Compound & System & Theory & Remark & Principal ⁶⁷Zn hyperfine value (smallest in size) [MHz] & Principal ⁶⁷Zn hyperfine value (middle in size) [MHz] & Principal ⁶⁷Zn hyperfine value (largest in size) [MHz] \\
\hline
cubic diindium trioxide & magnesium–zinc defect pair (Mg$_{\mathrm{In}}$–Zn$_{\mathrm{In}}$), charge -1, spin 1/2, on the In site with 6 O at a mean 2.18 Å and the In site with 6 O at a mean 2.19 Å, about C1 symmetry, nucleus: Zn with 5 O at 2.01 to 2.24 Å, part of the defect, 2.67 Å from the atom with the most spin & HSE & this charge is never the stable one; the isotropic part lacks core polarization & -14.7 & -17.6 & -18.3 \\